vacuum-separated ZrO2 (100) slab containing 2 cation planes and constructed from the non-centrosymmetric orthorhombic structure (space group Pca2_1), bare slab, polar direction along c by PBEsol on r²SCAN+rVV10 geometries (remark: not checked against measurements; the film left that phase as it relaxed, and what it became depends on the search) => surface excess energy per unit area relative to the parent crystal, averaged over both sides 1.279 J/m^2, total energy relative to the bulk m-phase (P21/c) 1079.8 meV per cation, absolute electrostatic potential energy difference between the vacuum regions on either side of the slab 0.00 eV
free-standing (100) slab of tetragonal (P42/nmc) Hf0.5Zr0.5O2 with 3 cation layers, indices defined for lattice constants 3.6, 3.6, 5.2 Å, hafnium and zirconium occupying alternate planes, nothing adsorbed by one-shot HSE06 on r²SCAN+rVV10 orbitals and geometries (remark: not checked against measurements; the film left that phase as it relaxed, and what it became depends on the search) => surface excess energy per unit area relative to the parent crystal, averaged over both sides 1.347 J/m^2, total energy relative to the bulk m-phase (P21/c) 1165.3 meV per cation
vacuum-separated HfO2 (011) slab containing 8 cation planes and constructed from the non-centrosymmetric orthorhombic structure (space group Pca2_1), polarization along c, 2 OH⁻ adsorbed on the positive surface and 2 H⁺ on the negative surface per 37 Å² cell by r²SCAN on r²SCAN+rVV10 geometries (remark: not checked against measurements; includes the effect of the field from its faces' net charge; it may have no barrier to the lower form; only metastable) => surface excess energy per unit area relative to the parent crystal and gaseous H2O at 0 K, averaged over both sides 1.145 J/m^2, formation energy relative to monoclinic P21/c bulk and gas-phase H2O at 0 K 393.3 meV per cation